Calculated properties

According to DFT (PBEsol), a sheet of Hf4VSnS12 has a net magnetization of 0.06 μB per atom.